* LaTiSi (P4/nmm, no. 129): DFT-r2SCAN mean density of states in a window of roughly ±0.4 eV centred on EF 1.123 states/eV per atom
* Lu₅Si₃ (P6₃/mcm, no. 193), As at the Si position, 8.33% As: DFT-r2SCAN mean density of states in a window of roughly ±0.4 eV centred on EF 0.475 states/eV per atom
* Ti₆CuAlGa (P-6, no. 174): DFT (LDA) mean density of states in a window of roughly ±0.4 eV centred on EF 1.189 states/eV per atom
* Fe₆GaSi (P4/mmm, no. 123): DFT (LDA) mean density of states in a window of roughly ±0.4 eV centred on EF 0.996 states/eV per atom, spin polarisation in the vicinity of the Fermi level -2.76 %, maximum local spin moment 2.508 μ_B
* Au₃Ag (I4/mmm, no. 139), In at the Au position (site 1 of 2), 1 in 24: DFT-HSE06 mean density of states in a window of roughly ±0.4 eV centred on EF 0.238 states/eV per atom
* NbWO₄ (I4₁md, no. 109): DFT-r2SCAN mean density of states in a window of roughly ±0.4 eV centred on EF 0.319 states/eV per atom
* ordered Ta₀.₅Nb₀.₅Ru₃ (I4/mmm, no. 139): vdW-DF3-opt1 mean density of states in a window of roughly ±0.4 eV centred on EF 1.129 states/eV per atom
* Hf₄ZrCu (P4/mmm, no. 123), Sc at the Zr position, 1 in 4: DFT-r2SCAN mean density of states in a window of roughly ±0.4 eV centred on EF 0.982 states/eV per atom
* Mg2ZrRh (C2/m), neutral Zr vacancy, 32-atom cell: DFT-r2SCAN mean density of states in a window of roughly ±0.4 eV centred on EF 0.556 states/eV per atom
* Ti₄CrC₂N₃ (R3m, no. 160), S at the N position (site 1 of 3), 1 in 12: DFT-r2SCAN mean density of states in a window of roughly ±0.4 eV centred on EF 0.289 states/eV per atom, spin polarisation in the vicinity of the Fermi level -12.67 %, maximum local spin moment 2.492 μ_B
* NbMoS₂Se₂ (P3m1, no. 156): DFT (LDA) mean density of states in a window of roughly ±0.4 eV centred on EF 0.401 states/eV per atom
* CuO (P4₂/mmc, no. 131), Au at the Cu position, 1 in 16: HISS mean density of states in a window of roughly ±0.4 eV centred on EF 0.382 states/eV per atom
* LiFePb2O6 (R3), neutral Li-on-Pb antisite (site 1 of 2), 40-atom cell: DFT-r2SCAN (remark: doubtful: the cells may be in different spin or electronic states, so their differences needn't come from the stated change) mean density of states in a window of roughly ±0.4 eV centred on EF 0.187 states/eV per atom, spin polarisation in the vicinity of the Fermi level -65.19 %, cell spin magnetic moment 7.414 μ_B, maximum local spin moment 1.790 μ_B
* LaPd₄P₂ (P4₂/mnm, no. 136): DFT-r2SCAN mean density of states in a window of roughly ±0.4 eV centred on EF 0.585 states/eV per atom
* YCu₄Ga (Cmmm, no. 65): DFT-PBEsol mean density of states in a window of roughly ±0.4 eV centred on EF 0.486 states/eV per atom
* Mg3Pd2Ag3 (P-62m): DFT-HSE06 mean density of states in a window of roughly ±0.4 eV centred on EF 0.282 states/eV per atom
* Zr₂NbPt₉ (P4/mmm, no. 123): HSE03 (remark: doubtful: the average over energy may be far from the value at the Fermi level itself, and can even change the other way) mean density of states in a window of roughly ±0.4 eV centred on EF 0.548 states/eV per atom
* Cu₄Sn₃Bi (Pmm2, no. 25): DFT-HSE06 mean density of states in a window of roughly ±0.4 eV centred on EF 0.322 states/eV per atom
* Ca₃Au₄Sn (R-3m, no. 166), Cu at the Au position (14-fold site), 1 in 16: DFT-r2SCAN mean density of states in a window of roughly ±0.4 eV centred on EF 0.370 states/eV per atom
* Y₃Cu₄Si₄ (C2/m, no. 12), Gd at the Y position (12-fold site), 1 in 9: DFT-PBEsol mean density of states in a window of roughly ±0.4 eV centred on EF 0.254 states/eV per atom, spin polarisation in the vicinity of the Fermi level -1.56 %, cell spin magnetic moment 7.027 μ_B, maximum local spin moment 6.999 μ_B
* Ga₂Al₄N₅As (Cm, no. 8), O at the N position (site 2 of 5), 1 in 10: DFT-HSE06 mean density of states in a window of roughly ±0.4 eV centred on EF 0.085 states/eV per atom
* InTe-II, Pd at the In position, 1 in 27: r2SCAN+SOC mean density of states in a window of roughly ±0.4 eV centred on EF 0.431 states/eV per atom
* Y₃Pt₁₂Ga (P4/mmm, no. 123): DFT-PBEsol mean density of states in a window of roughly ±0.4 eV centred on EF 0.613 states/eV per atom
* AgTlRhF₆ (P312, no. 149), neutral Cu interstitial defect, 27-atom cell: DFT-r2SCAN mean density of states in a window of roughly ±0.4 eV centred on EF 0.509 states/eV per atom, spin polarisation in the vicinity of the Fermi level -31.17 %, cell spin magnetic moment 1.997 μ_B, maximum local spin moment 0.745 μ_B
* Hf₆NiTe₂ (P31m, no. 157), Br at the Te position, 1 in 6: optB88-vdW mean density of states in a window of roughly ±0.4 eV centred on EF 0.681 states/eV per atom
* Mg14YMn (P-6m2), Cd substituting for Mg (next to 12 Mg), 1 in 42: WC mean density of states in a window of roughly ±0.4 eV centred on EF 0.551 states/eV per atom, spin polarisation in the vicinity of the Fermi level -17.38 %, cell spin magnetic moment 12.83 μ_B, maximum local spin moment 4.085 μ_B
* TaNbCo₃Al₃ (P4mm, no. 99), Ni at the Co position (next to 4 Al, 4 Co and 4 Ta), 1 in 12: DFT-HSE06 mean density of states in a window of roughly ±0.4 eV centred on EF 0.390 states/eV per atom, spin polarisation in the vicinity of the Fermi level -1.68 %, cell spin magnetic moment 18.36 μ_B, maximum local spin moment 2.147 μ_B
* Y₂Nb₂C₃ (P-1, no. 2), neutral Y antisite on the Nb site, 35-atom cell: DFT-HSE06 mean density of states in a window of roughly ±0.4 eV centred on EF 0.315 states/eV per atom
* BaPd4SnP2 (P4/mmm), neutral P-on-Pd antisite, 32-atom cell: DFT-PBEsol mean density of states in a window of roughly ±0.4 eV centred on EF 0.524 states/eV per atom
* Y2Ru3CoSi4 (P-4m2), neutral Y interstitial, 30-atom cell: WC mean density of states in a window of roughly ±0.4 eV centred on EF 0.479 states/eV per atom
* Hf₆TiN₇ (I4/mmm, no. 139), C at the N position (site 3 of 4), 7.14% C: MS0 mean density of states in a window of roughly ±0.4 eV centred on EF 0.313 states/eV per atom
* Pt₃NiAl₂ (C2/m, no. 12): DFT-HSE06 mean density of states in a window of roughly ±0.4 eV centred on EF 0.271 states/eV per atom